Li2TeO3 (C2/c) | r2SCAN+rVV10 and r2SCAN | electron–LO-phonon coupling constant αe 3.40 | polaronic binding energy of a conduction electron 256 meV | polaron effective mass m*p (electron) 5.4 m_e | mean polar LO phonon energy 73 meV
Ba₃Lu₂O₆ (I4/mmm) | r²SCAN | electron–LO-phonon coupling constant αe 4.79 | polaronic binding energy of a conduction electron 233 meV | Fröhlich electron-phonon coupling parameter for holes 6.46 | mean polar LO phonon energy 45 meV